DFT results

crystal  space group  case  functional  remark  result
beta-gallium oxide  -  vacancy-lithium pair (v_O–Li_Ga), -1 charge state, total spin 1/2, 3-coordinate O site (average O–Ga distance 1.91 Å) and 6-coordinate Ga site (average Ga–O distance 2.00 Å), approximate point group C1  r2SCAN on HSE06 geometries  this charge is never the stable one  total spin-up minus spin-down population of the Ga atoms 0.60 electrons; total spin-up minus spin-down population of the Li atoms 0.03 electrons; total spin-up minus spin-down population of the O atoms 0.36 electrons
alpha-quartz silica  P3221, trigonal  potassium-gallium pair (K_i–Ga_Si), defect charge +1, electron spin 1/2, point symmetry ~C1  r2SCAN on HSE06 geometries  HSE06, which gave the structure, may spread the hole too far  total spin-up minus spin-down population of the Ga atoms -0.01 electrons; total spin-up minus spin-down population of the K atoms 0.00 electrons; total spin-up minus spin-down population of the O atoms 1.02 electrons; total spin-up minus spin-down population of the Si atoms -0.01 electrons
hexagonal gallium nitride  -  vacancy-manganese pair (v_N–Mn_Ga), charge q = +3, electron spin 2, symmetry ≈ Cs  HSE06  -  total spin-up minus spin-down population of the Ga atoms 0.10 electrons; total spin-up minus spin-down population of the Mn atoms 3.90 electrons; total spin-up minus spin-down population of the N atoms 0.00 electrons
bixbyite indium oxide  -  oxygen-gallium pair (O_i–Ga_In), net charge +1, electron spin 1/2, host In site with 6 bonds to O averaging 2.19 Å, symmetry close to C1  PBEsol on HSE06 geometries  -  total spin-up minus spin-down population of the Ga atoms 0.00 electrons; total spin-up minus spin-down population of the In atoms 0.01 electrons; total spin-up minus spin-down population of the O atoms 1.00 electrons
zinc-blende gallium phosphide  F-43m, cubic  palladium atom occupying a gallium lattice site (Pd_Ga), defect charge 0, electron spin 3/2, local symmetry close to Td  HSE06  the ground state is unsure  total spin-up minus spin-down population of the Ga atoms 0.31 electrons; total spin-up minus spin-down population of the P atoms 1.77 electrons; total spin-up minus spin-down population of the Pd atoms 0.92 electrons
zinc-blende InP  F-43m  Ga on P's site, charge +3, spin 1/2, about Cs symmetry  PBEsol on HSE06 geometries  this charge is never the stable one  total spin-up minus spin-down population of the Ga atoms 0.25 electrons; total spin-up minus spin-down population of the In atoms 0.34 electrons; total spin-up minus spin-down population of the P atoms 0.41 electrons